First-principles data

1. HfZrO₄ (space group P1̄), Ti at an interstitial site (Tiᵢ), atomically ordered alloy: DD-RSH-CAM (remark: a lower state may be missing; less sure for a partly filled d or f shell; this method missed its lab check) (4+/3+) level relative to the valence band maximum 2.93 eV, (4+/3+) level's depth below the conduction band minimum 3.59 eV, (3+/2+) level relative to the valence band maximum 3.99 eV, (3+/2+) level's depth below the conduction band minimum 2.53 eV, (2+/1+) level relative to the valence band maximum 4.85 eV, (2+/1+) level's depth below the conduction band minimum 1.67 eV
2. adsorbed ZrCl₄ on bare Ir(111), adsorbed as the whole molecule, 0.98 per square nanometre: r2SCAN+rVV10 E_def(surface) 0.29 eV, E_def(adsorbate) 2.56 eV, ΔE_int of the deformed adsorbate and slab -5.26 eV, nonlocal dispersion component of E_ads -0.84 eV, zero-point vibrational energy difference upon adsorption 0.03 eV, highest harmonic wavenumber of the adsorbate 382 cm-1